First-principles data

[HSE06] wurtzite AlN, complex formed by Y on the Al site and Y on the Al site, charge -1, spin 1/2, about Cs symmetry, nucleus: Al with 4 N at 1.85 to 1.90 Å, 3.18 Å from the atom with the most spin, mean of 2 alike (remark: rough, as it's sensitive to the k-mesh; the isotropic part lacks core polarization): smallest-magnitude principal value of the ²⁷Al hyperfine tensor = 19.7 MHz, principal ²⁷Al hyperfine coupling of second-largest magnitude = 19.9 MHz, largest-magnitude principal value of the ²⁷Al hyperfine tensor = 21.9 MHz
[HSE06] alpha-Al2O3 (space group R-3c, No. 167), Tc on the Al site, charge +1, spin 3/2, about C3 symmetry, nucleus: Al with 6 O at 1.82 to 2.05 Å, 2.72 Å from the atom with the most spin (remark: the isotropic part lacks core polarization): smallest-magnitude principal value of the ²⁷Al hyperfine tensor = -0.43 MHz, principal ²⁷Al hyperfine coupling of second-largest magnitude = -0.43 MHz, largest-magnitude principal value of the ²⁷Al hyperfine tensor = 1.84 MHz